First-principles data

crystal, space group, system, theory, result, experimental value
Mn2GeN3, No. 36, -, r2SCAN meta-GGA, modulus of elasticity in shear 54 GPa; Young modulus 146 GPa, -
zinc selenite, No. 62, -, r²SCAN+rVV10, ΔH_f -1.21 eV per atom, ZnSeO3 (phase not stated): formation enthalpy -155.9 kcal/mol (298 K)
Mo2Tc, I4/mmm, (213) surface, r²SCAN+rVV10, surface energy 3.35 J/m², -
TaCdBa2O6, No. 225, -, r²SCAN+rVV10, density 7.59 g cm⁻³; E_hull (compound itself excluded from the hull) 79 meV per atom; crystal binding energy relative to isolated atoms 5.85 eV per atom; D(E_F) 0.41 per eV per atom, -
Ga2CoFe4, No. 166, -, r2SCAN meta-GGA, incompressibility 147 GPa, -
WSc2B6, No. 55, (0 2 1) facet, r2SCAN meta-GGA, workfunction 3.87 eV, -
Bi4SiTe7, No. 164, -, r²SCAN+rVV10, magnetization M 0.00 Bohr magnetons per atom, -
molybdenum sulfide selenide, No. 164, (0001) facet, r²SCAN+D4, surface energy 0.17 J/m², -
titanium dioxide, No. 12, -, DFT (PBEsol), incompressibility 81 GPa, "TiO2 (rutile, P42/mnm): bulk modulus 222 GPa (K' fixed at 4, high-pressure X-ray diffraction)"
AuLaO3, No. 57, -, r2SCAN meta-GGA, magnetization M 0.00 Bohr magnetons per atom, -
Zr2Hf7Mg5N14, No. 12, -, r2SCAN meta-GGA, incompressibility 223 GPa, -
Mg2Si5O12, No. 13, -, r2SCAN meta-GGA, incompressibility 47 GPa, -
Cu3CsSe3, No. 193, (0001) facet, r²SCAN+rVV10, workfunction 3.45 eV, -
Ag2AlBSe4, I-4, -, r2SCAN meta-GGA, "κ_L,c(300 K) from DFT (r2SCAN) + phonon BTE 0.61 W/mK", -
K2TeSe2, Cmc21, -, r²SCAN+rVV10, modulus of elasticity in shear 13 GPa; Young modulus 32 GPa, -
Nb8Ga7ScBa16O48, No. 225, -, r2SCAN meta-GGA, ΔH_f -3.00 eV per atom, -